Simulation summary

Ag2Al2Te3Se (space group C2), element: Al / DFT (r2SCAN) / mean screening shift of Al 2p3/2 0.63 eV